When P substituting for S in Mg2OS (Pmmn) (1 in 8) is calculated with DFT-PBEsol, the ΔE_sub is 3.16 eV.
We ran DFT-HSE06 on an arsenic atom occupying a tellurium lattice site (3-fold site) in BaScAuTe₃ (No. 63) (1 in 18) (remark: doubtful: the run may have ended in a false, metastable or unconverged electronic or spin state) and found that its ΔE_sub is 1.31 eV.
We ran DFT (LDA) on Mg substituting for Ag (4-fold site) in Ag6GeSO8 (I41/amd) (1 in 12) (remark: doubtful: it includes the strain energy of another functional's geometry) and found that its ΔE_sub is -3.78 eV.
We ran optB86b-vdW on a molybdenum atom occupying a gallium lattice site in GaN (gallium(III) nitride) (1 in 18) (remark: doubtful: it includes the strain energy of another functional's geometry) and found that its ΔE_sub is 3.65 eV.
We ran DFT-PBEsol on a scandium atom occupying an yttrium lattice site in YRhSb (No. 216) (1 in 8) and found that its ΔE_sub is 0.05 eV.
We ran DFT-PBEsol on Se substituting for S in HgFeC4N4S4 (I-4) (1 in 8) and found that its ΔE_sub is 0.38 eV.
We ran rMS-RPBEl on a tellurium atom occupying a selenium lattice site in W₃MoS₆Se₂ (No. 44) (1 in 4) (remark: doubtful: it includes the strain energy of another functional's geometry) and found that its ΔE_sub is 0.69 eV.
We ran DFT (LDA) on a silicon atom occupying an antimony lattice site (site 2 of 3) in Ga₆P₂AsSb₃ (No. 156) (1 in 9) (remark: doubtful: it includes the strain energy of another functional's geometry) and found that its ΔE_sub is 0.40 eV.
When Cr substituting for Si in Mn3Si (Fm-3m) (1 in 8) is calculated with DFT-r2SCAN (remark: doubtful: two programs disagree under PBEsol), the ΔE_sub is 3.07 eV.
We ran DFT-r2SCAN on La substituting for Ba (18-fold site) in Ba3Ga5 (P63/mmc) (1 in 12) and found that its ΔE_sub is 0.64 eV.
When a silicon atom occupying a germanium lattice site in chalcopyrite cadmium germanium arsenide (1 in 8) is calculated with DFT-PBEsol, the ΔE_sub is -0.17 eV.
When an antimony atom occupying an arsenic lattice site (site 2 of 6) in In₇PAs₆ (No. 1) (1 in 12) is calculated with DFT-r2SCAN, the ΔE_sub is 0.47 eV.